First-principles data

Calculations on the In_Si–Ni_i center in silicon (μ_tot(q = +1) = 0 μB, μ_tot(q = 0) = 1 μB) with HISS + one-dimensional multiphonon theory with HSE06 coupling (remark: a lower electronic state was found; such values missed their lab check badly, and real capture can be far faster) yield a hole capture cross section by direct multiphonon emission at 300 K for the defect in charge state 0 of 1e-14 cm².

Calculations on the Ca_Ga–V_Ga center in gallium nitride (μ_tot(q = +2) = 2 μB, μ_tot(q = +1) = 1 μB) with DD-r²SCAN + one-dimensional multiphonon theory with HSE06 coupling (remark: the same atoms are lower as another defect; the carrier changes its orbital on the way; such values missed their lab check badly, and real capture can be far faster) yield a hole capture cross section by direct multiphonon emission at 300 K for the defect in charge state +1 of 5.2e-17 cm².

With HSE06 + one-dimensional multiphonon theory, we obtain for the V_O–V_O center in α-aluminum oxide (μ_tot(q = -1) = 1 μB, μ_tot(q = -2) = 0 μB) (remark: such values missed their lab check badly, and real capture can be far faster) a direct multiphonon electron capture cross-section at 300 K, charge state -1 of 8.9e-17 cm², a direct multiphonon electron capture cross-section at 150 K, charge state -1 of 2e-17 cm², a direct multiphonon electron capture cross-section at 450 K, charge state -1 of 1.8e-16 cm², an electron trapping coefficient at 300 K via direct multiphonon emission, trap charge state -1 prior to capture of 1.7e-09 cm³/s and an Ea of the electron capture cross section around 300 K, defect initially in charge state -1 of 0.05 eV.